Relaxed structures from a DFT study of CH3O adsorbed on Rh(111) precovered with 1.9 (Cp) per nm²

They can include metastable forms and reference structures, such as a clean host or a free molecule. Learned potentials proposed many of the starting structures, and made any amorphous part.

A slab (C16H18ORh100), relaxed in rev-vdW-DF2 with the first 50 atoms held:
135
Lattice="13.4753 0 0 -6.7377 11.67 0 0 0 22.5" pbc="T T F"
Rh 0 1.556 6
Rh 2.695 1.556 6
Rh 5.39 1.556 6
Rh 8.085 1.556 6
Rh 10.78 1.556 6
Rh -1.347 3.89 6
Rh 1.348 3.89 6
Rh 4.043 3.89 6
Rh 6.738 3.89 6
Rh 9.433 3.89 6
Rh -2.695 6.224 6
Rh 0 6.224 6
Rh 2.695 6.224 6
Rh 5.39 6.224 6
Rh 8.085 6.224 6
Rh -4.043 8.558 6
Rh -1.347 8.558 6
Rh 1.348 8.558 6
Rh 4.043 8.558 6
Rh 6.738 8.558 6
Rh -5.39 10.892 6
Rh -2.695 10.892 6
Rh 0 10.892 6
Rh 2.695 10.892 6
Rh 5.39 10.892 6
Rh 1.348 0.778 8.2
Rh 4.043 0.778 8.2
Rh 6.738 0.778 8.2
Rh 9.433 0.778 8.2
Rh 12.128 0.778 8.2
Rh 0 3.112 8.2
Rh 2.695 3.112 8.2
Rh 5.39 3.112 8.2
Rh 8.085 3.112 8.2
Rh 10.78 3.112 8.2
Rh -1.347 5.446 8.2
Rh 1.348 5.446 8.2
Rh 4.043 5.446 8.2
Rh 6.738 5.446 8.2
Rh 9.433 5.446 8.2
Rh -2.695 7.78 8.2
Rh 0 7.78 8.2
Rh 2.695 7.78 8.2
Rh 5.39 7.78 8.2
Rh 8.085 7.78 8.2
Rh -4.043 10.114 8.2
Rh -1.347 10.114 8.2
Rh 1.348 10.114 8.2
Rh 4.043 10.114 8.2
Rh 6.738 10.114 8.2
Rh 1.35 2.326 10.345
Rh 0.003 4.67 10.347
Rh -0.006 0.01 10.423
Rh 5.379 0.002 10.381
Rh 4.047 2.341 10.36
Rh 6.744 2.342 10.38
Rh 9.436 2.326 10.359
Rh 12.119 2.325 10.359
Rh -2.673 4.659 10.395
Rh 2.685 4.654 10.401
Rh 5.391 4.666 10.37
Rh 8.079 4.659 10.376
Rh -1.351 7.013 10.362
Rh 1.355 7.005 10.355
Rh 4.058 7.002 10.378
Rh 6.727 6.996 10.369
Rh 9.423 7.009 10.38
Rh -5.383 9.328 10.37
Rh -2.699 9.337 10.371
Rh -0.008 9.337 10.361
Rh 2.695 9.349 10.375
Rh 5.393 9.351 10.373
Rh -4.029 11.661 10.373
Rh 1.351 11.658 10.376
Rh 4.043 11.666 10.373
Rh 0.032 1.543 12.529
Rh 5.389 1.542 12.512
Rh 2.722 1.556 12.513
Rh 8.072 1.567 12.507
Rh 1.364 3.902 12.549
Rh 9.441 3.883 12.52
Rh -2.7 6.199 12.513
Rh 2.665 6.245 12.512
Rh 8.092 6.231 12.507
Rh 0.005 6.257 12.515
Rh 1.332 8.55 12.518
Rh 4.038 8.543 12.507
Rh 6.736 8.553 12.508
Rh -5.395 10.892 12.51
Rh 0.012 10.896 12.508
Rh 10.762 1.554 12.594
Rh -1.377 3.917 12.564
Rh 4.03 3.884 12.596
Rh -1.339 8.549 12.598
Rh 6.746 3.879 12.703
Rh 5.383 6.24 12.702
Rh -4.052 8.541 12.704
Rh -2.687 10.904 12.71
Rh 2.671 10.881 12.703
Rh 5.405 10.89 12.715
O 0.016 3.183 14.032
C 10.768 0.982 14.635
C 4.506 4.175 14.638
C -1.827 8.823 14.639
C 9.579 0.107 14.699
C 11.939 0.078 14.709
C 5.861 3.59 14.7
C 6.833 4.648 14.735
C 4.694 5.641 14.699
C 6.102 5.933 14.734
C -3.189 8.248 14.7
C -4.15 9.318 14.737
C -2.003 10.289 14.705
C 3.265 10.404 14.736
C 4.742 10.386 14.74
C -3.407 10.596 14.741
H 12.908 0.404 15.091
H 8.613 0.461 15.064
H 6.043 2.578 15.069
H 7.842 4.551 15.141
H 3.917 6.312 15.07
H 6.536 6.847 15.142
H -3.378 7.239 15.071
H -5.159 9.233 15.144
H 5.312 9.55 15.147
H 2.67 9.581 15.134
H -1.221 10.953 15.077
H -3.83 11.516 15.145
H 10.768 1.936 15.176
H 3.68 3.706 15.186
H -1.007 8.344 15.186
C 0.121 3.359 15.439
H 0.158 4.434 15.677
H 1.043 2.871 15.801
H -0.752 2.905 15.937

A slab (C16H18ORh100), relaxed in rev-vdW-DF2 with the first 50 atoms held:
135
Lattice="13.4753 0 0 -6.7377 11.67 0 0 0 22.5" pbc="T T F"
Rh 0 1.556 6
Rh 2.695 1.556 6
Rh 5.39 1.556 6
Rh 8.085 1.556 6
Rh 10.78 1.556 6
Rh -1.347 3.89 6
Rh 1.348 3.89 6
Rh 4.043 3.89 6
Rh 6.738 3.89 6
Rh 9.433 3.89 6
Rh -2.695 6.224 6
Rh 0 6.224 6
Rh 2.695 6.224 6
Rh 5.39 6.224 6
Rh 8.085 6.224 6
Rh -4.043 8.558 6
Rh -1.347 8.558 6
Rh 1.348 8.558 6
Rh 4.043 8.558 6
Rh 6.738 8.558 6
Rh -5.39 10.892 6
Rh -2.695 10.892 6
Rh 0 10.892 6
Rh 2.695 10.892 6
Rh 5.39 10.892 6
Rh 1.348 0.778 8.2
Rh 4.043 0.778 8.2
Rh 6.738 0.778 8.2
Rh 9.433 0.778 8.2
Rh 12.128 0.778 8.2
Rh 0 3.112 8.2
Rh 2.695 3.112 8.2
Rh 5.39 3.112 8.2
Rh 8.085 3.112 8.2
Rh 10.78 3.112 8.2
Rh -1.347 5.446 8.2
Rh 1.348 5.446 8.2
Rh 4.043 5.446 8.2
Rh 6.738 5.446 8.2
Rh 9.433 5.446 8.2
Rh -2.695 7.78 8.2
Rh 0 7.78 8.2
Rh 2.695 7.78 8.2
Rh 5.39 7.78 8.2
Rh 8.085 7.78 8.2
Rh -4.043 10.114 8.2
Rh -1.347 10.114 8.2
Rh 1.348 10.114 8.2
Rh 4.043 10.114 8.2
Rh 6.738 10.114 8.2
Rh 2.696 0.005 10.342
Rh 1.347 2.338 10.343
Rh -2.69 9.329 10.341
Rh 8.096 0.001 10.371
Rh 10.769 0.003 10.379
Rh -1.349 2.343 10.373
Rh 6.74 2.348 10.375
Rh 9.432 2.345 10.358
Rh 4.046 2.354 10.371
Rh -2.695 4.669 10.374
Rh -0.01 4.666 10.371
Rh 2.707 4.671 10.373
Rh 5.393 4.668 10.376
Rh 8.087 4.663 10.394
Rh -4.035 7.009 10.42
Rh -1.36 6.992 10.368
Rh 1.346 7.009 10.386
Rh 4.047 7.005 10.38
Rh 6.733 6.988 10.369
Rh 0.014 9.324 10.37
Rh 2.693 9.337 10.373
Rh 5.377 9.327 10.363
Rh 8.079 9.323 10.35
Rh -6.724 11.651 10.395
Rh -1.362 11.662 10.404
Rh 5.387 1.532 12.511
Rh 10.781 1.545 12.508
Rh 0.015 1.552 12.52
Rh 2.676 1.575 12.511
Rh 8.097 1.565 12.511
Rh 1.345 3.866 12.511
Rh 0.008 6.231 12.506
Rh 2.664 6.206 12.499
Rh 8.079 6.254 12.505
Rh -1.34 8.554 12.506
Rh 6.71 8.552 12.519
Rh -0.021 10.906 12.51
Rh 5.413 10.906 12.513
Rh 9.438 3.873 12.605
Rh 5.387 6.234 12.607
Rh -4.042 8.546 12.552
Rh 4.049 8.567 12.601
Rh -5.421 10.912 12.56
Rh -2.671 10.911 12.555
Rh -1.326 3.87 12.693
Rh 4.016 3.881 12.7
Rh 6.741 3.882 12.701
Rh -2.695 6.237 12.71
Rh 1.335 8.551 12.706
Rh 2.697 10.917 12.697
O -4.048 10.127 14.012
C 9.961 4.158 14.644
C 5.345 5.645 14.642
C 3.552 8.868 14.639
C 4.624 3.381 14.727
C 6.101 3.392 14.727
C 11.318 3.573 14.698
C -1.185 4.631 14.725
C 4.171 4.746 14.699
C 6.53 4.764 14.698
C 10.154 5.627 14.708
C -1.913 5.916 14.73
C 2.192 8.285 14.702
C 1.224 9.349 14.73
C 3.366 10.334 14.697
C 1.96 10.631 14.726
H 4.046 2.544 15.121
H 6.688 2.565 15.133
H 11.504 2.562 15.064
H -0.172 4.529 15.116
H 3.2 5.07 15.077
H 7.482 5.117 15.09
H 9.395 6.309 15.096
H -1.477 6.832 15.133
H 2.003 7.281 15.087
H 0.215 9.261 15.134
H 4.144 11.003 15.07
H 1.527 11.55 15.123
H 9.157 3.682 15.215
H 5.349 6.577 15.216
H 4.369 8.415 15.21
C -4.05 10.122 15.434
H -4.953 9.603 15.795
H -3.15 9.6 15.799
H -4.049 11.161 15.803

A slab (C16H18ORh100), relaxed in rev-vdW-DF2 with the first 50 atoms held:
135
Lattice="13.4753 0 0 -6.7377 11.67 0 0 0 22.5" pbc="T T F"
Rh 0 1.556 6
Rh 2.695 1.556 6
Rh 5.39 1.556 6
Rh 8.085 1.556 6
Rh 10.78 1.556 6
Rh -1.347 3.89 6
Rh 1.348 3.89 6
Rh 4.043 3.89 6
Rh 6.738 3.89 6
Rh 9.433 3.89 6
Rh -2.695 6.224 6
Rh 0 6.224 6
Rh 2.695 6.224 6
Rh 5.39 6.224 6
Rh 8.085 6.224 6
Rh -4.043 8.558 6
Rh -1.347 8.558 6
Rh 1.348 8.558 6
Rh 4.043 8.558 6
Rh 6.738 8.558 6
Rh -5.39 10.892 6
Rh -2.695 10.892 6
Rh 0 10.892 6
Rh 2.695 10.892 6
Rh 5.39 10.892 6
Rh 1.348 0.778 8.2
Rh 4.043 0.778 8.2
Rh 6.738 0.778 8.2
Rh 9.433 0.778 8.2
Rh 12.128 0.778 8.2
Rh 0 3.112 8.2
Rh 2.695 3.112 8.2
Rh 5.39 3.112 8.2
Rh 8.085 3.112 8.2
Rh 10.78 3.112 8.2
Rh -1.347 5.446 8.2
Rh 1.348 5.446 8.2
Rh 4.043 5.446 8.2
Rh 6.738 5.446 8.2
Rh 9.433 5.446 8.2
Rh -2.695 7.78 8.2
Rh 0 7.78 8.2
Rh 2.695 7.78 8.2
Rh 5.39 7.78 8.2
Rh 8.085 7.78 8.2
Rh -4.043 10.114 8.2
Rh -1.347 10.114 8.2
Rh 1.348 10.114 8.2
Rh 4.043 10.114 8.2
Rh 6.738 10.114 8.2
Rh 2.699 0.002 10.345
Rh -2.694 9.327 10.344
Rh 1.346 2.35 10.373
Rh 4.051 2.336 10.353
Rh 6.747 2.333 10.367
Rh 9.429 2.33 10.361
Rh 12.124 2.334 10.367
Rh -2.691 4.665 10.362
Rh 0 4.668 10.371
Rh 2.681 4.665 10.368
Rh 5.39 4.68 10.374
Rh 8.087 4.682 10.374
Rh -4.049 7.011 10.421
Rh -1.333 6.995 10.374
Rh 1.337 7.003 10.38
Rh 4.046 6.99 10.377
Rh 6.738 6.997 10.373
Rh 0.002 9.347 10.367
Rh 2.698 9.344 10.377
Rh 5.394 9.328 10.358
Rh 8.077 9.326 10.358
Rh -1.351 11.647 10.412
Rh -6.715 11.662 10.397
Rh 1.348 11.666 10.372
Rh 4.038 11.659 10.379
Rh -0.001 1.531 12.514
Rh 2.704 1.584 12.513
Rh 5.363 1.573 12.511
Rh 10.796 1.568 12.512
Rh 4.037 3.873 12.513
Rh 6.734 3.865 12.508
Rh 9.441 3.879 12.514
Rh -2.701 6.222 12.513
Rh 2.705 6.229 12.503
Rh -4.016 8.543 12.528
Rh 1.344 8.547 12.504
Rh -1.332 8.552 12.511
Rh 4.032 8.567 12.504
Rh -2.689 10.9 12.543
Rh 5.398 10.887 12.523
Rh 8.088 1.577 12.604
Rh -1.364 3.876 12.609
Rh 6.717 8.554 12.595
Rh -5.418 10.914 12.565
Rh 1.351 3.875 12.701
Rh -0.006 6.235 12.709
Rh 5.367 6.21 12.7
Rh 8.101 6.219 12.713
Rh -0.014 10.894 12.702
Rh 2.714 10.892 12.702
O -4.029 10.18 14.039
C 8.087 1.002 14.639
C -0.867 4.161 14.645
C 6.717 7.976 14.635
C 6.91 0.107 14.701
C 9.271 0.119 14.701
C 0.494 3.585 14.705
C 1.456 4.652 14.736
C -0.69 5.628 14.706
C 5.966 5.722 14.731
C 7.443 5.714 14.736
C 0.716 5.931 14.737
C 5.533 7.093 14.699
C 7.893 7.079 14.707
C 0.621 10.412 14.736
C 2.098 10.419 14.735
H 5.94 0.445 15.071
H 10.239 0.463 15.069
H 0.684 2.575 15.072
H 2.466 4.56 15.137
H 5.379 4.893 15.129
H 8.021 4.881 15.139
H -1.47 6.294 15.078
H 1.143 6.849 15.145
H 4.566 7.439 15.068
H 8.861 7.409 15.088
H 0.04 9.579 15.136
H 2.687 9.594 15.141
H 8.082 1.947 15.194
H -1.687 3.686 15.195
H 6.711 8.929 15.178
C -3.916 10.351 15.445
H -3.896 11.426 15.689
H -2.983 9.878 15.798
H -4.776 9.88 15.949
